tetragonal HgLi2SiSe4 (I-42m, tetragonal) by optB86b-vdW → conduction-band effective mass 0.17 m0
Pb2SSe (Pmn21) by GGA-PBEsol → mean atomic volume 27 Å³/atom
triclinic SnTiZr2S2Se6 (P1, triclinic) by r2SCAN+D3(BJ) → electronic density of states near the Fermi level (within about 0.4 eV) 0.175 states/eV per atom
monoclinic Ga2Mn2Sc2C (C2/m, monoclinic), (100) surface plane, 8.7 Å thick film by PBEsol+DMFT → long-time d-shell moment in the paramagnet (maximum over sites) 3.744 μ_B, maximum instantaneous local moment of a d shell 3.858 μ_B